DFT results

Task: estimate the HSE06 result for SrZrSbAsO8 [Cm].
Answer: mean bond length at the Sb site for 4-fold coordination 1.861 Å

Q: What does r2SCAN give for In6P4SbAs [C222]?
A: The mean bond length at the Sb site for 4-fold coordination is 2.764 Å.